First-principles data

At the r²SCAN+rVV10 level, VCu<sub>3</sub>S<sub>3</sub> (P-1, triclinic) shows an E<sub>f</sub> of -0.52 eV per atom.
According to r²SCAN+U, the Ni<sub>2</sub>Cu<sub>2</sub>SrF<sub>12</sub>(100) surface (Pn-3, cubic) (remark: may be polar) has a surface energy σ of 0.67 J m⁻².
At the r²SCAN+U with spin-orbit coupling level, Mn<sub>2</sub>PbF<sub>6</sub> (Pmn2<sub>1</sub>, orthorhombic) shows a spin canting angle of 0.17 ° and a weak ferromagnetic moment per magnetic atom of 0.014 μB.
According to r²SCAN+U, Mn<sub>7</sub>Er<sub>8</sub>O<sub>24</sub> (P-1, triclinic) has a mass per unit volume of 8.16 g cm⁻³ and a signed distance to the hull of all other phases (positive above) of 30 meV atom⁻¹.
At the r2SCAN meta-GGA level, Ta<sub>3</sub>N<sub>2</sub> (C2/m, monoclinic) shows a magnetization M of 0.00 μ_B/atom.
According to r2SCAN meta-GGA, Au<sub>2</sub>Mo<sub>4</sub>Ca (R-3m, rhombohedral) has a mass per unit volume of 10.26 g cm⁻³, a signed distance to the hull of all other phases (positive above) of 254 meV atom⁻¹, a cohesive energy of 4.57 eV per atom and a Fermi-level density of states of 0.60 per eV per atom.
According to r²SCAN+rVV10, Nb<sub>2</sub>TaTe<sub>5</sub> (C222<sub>1</sub>, orthorhombic) has an atomic volume of 26.0 Å³ per atom.
At the r2SCAN meta-GGA level, WZrBaN<sub>4</sub> (I-4, tetragonal) shows a mass per unit volume of 5.33 g cm⁻³, a signed distance to the hull of all other phases (positive above) of 21 meV atom⁻¹ and a cohesive energy of 6.15 eV per atom.